Simulation summary

Calculations on the Co-Pt-Ni compound Co2PtNi (Pmma) (under an applied pressure of 2 GPa) with MACE-MPA-0 (machine-learned potential) yield an atomic volume of 12.2 Å³/atom. Calculations on Ca2ScNbO6 (calcium scandium niobium oxide) (Fm-3m) (same cell size and shape as Sr2ScNbO6) with HSE06 yield a theoretical band gap of 4.28 eV. With HSE06, we obtain for Sn2LaPt (Cmcm) a DOS within ~0.2 eV of E_F of 0.148 states/eV per atom. With MS-B86bl, we obtain for MnCo2Pb (Fm-3m) (+0.75% uniaxial strain along [001]) a magnetic moment per atom of 1.33 Bohr magnetons per atom. With PET-OMat-S (machine-learned potential), we obtain for Sn4GaS8 (tin gallium sulfide) (F-43m) a bulk modulus B of 41 GPa. With MACE-MPA-0+D3(BJ) (machine-learned potential), we obtain for AsSe (P21/c) (+1% uniaxial strain along [010]) a strain energy of 0.159 meV/atom and a longitudinal stress in uniaxial tension (+) or compression (−) of 0.184 GPa. Calculations on the Fe-Ir compound FeIr3 (Pm-3m) with PBEsol yield a C12 of 238.5 GPa, a C44 of 282.6 GPa, a maximum spin magnetic moment on a single atom of 0.769 Bohr magnetons, a Hill-averaged Poisson ratio of 0.230, an isotropic aggregate V_P of 5.849 km s⁻¹ and a S-wave velocity of the polycrystalline material of 3.464 km s⁻¹. With PBEsol+SOC, we obtain for the Nb-Pd-Pt compound Nb2Pd3Pt3 (Pmmm) a DOS within ~0.2 eV of E_F of 0.482 states/eV per atom. With r2SCAN+D3(BJ), we obtain for C4H8N2O2Se (P-1) (under an applied pressure of 1.5 GPa) an atomic volume of 8.8 Å³/atom. With PBEsol, we obtain for the Mo-Rh compound MoRh8 (I4/mmm) (-3% isotropic strain within the (001) plane) a DOS within ~0.2 eV of E_F of 1.017 states/eV per atom, a strain energy of 40.39 meV/atom and a mean biaxial stress (tension positive) of -16.18 GPa. Calculations on the Ta-Mo-Ni compound TaMo2Ni (R-3m) with PET-OMat-S (machine-learned potential) yield a C11 of 193.6 GPa, a C12 of 298.8 GPa, a C13 of 114.9 GPa, a C33 of 357.5 GPa and a C44 of -120.5 GPa. With OFR2, we obtain for the Nb-Mn-Ni compound NbMnNi2 (I4/mmm) a DOS within ~0.2 eV of E_F of 0.707 states/eV per atom, an average v_F of 3.650 10⁵ m/s, a spin polarisation of the electronic states near the Fermi level of -46.63 % and a maximum spin magnetic moment on a single atom of 2.583 Bohr magnetons.